First-principles data

Lu2O7Si2(1 1 0) slab (C2/m), 5.3-Å-thick slab; PBEsol; ionization potential 6.4 eV